We ran r2SCAN+rVV10 on amorphous SiO₂ bearing 4.1 OH per nm², with adsorbed TaCl₅ (coverage 0.69 per nm², intact) (remark: this method missed its lab check; one small patch, and a learned potential made the glass; the surface is metastable, as it has a lower form) and found that its ΔE_ads (negative means binding) is -1.22 eV.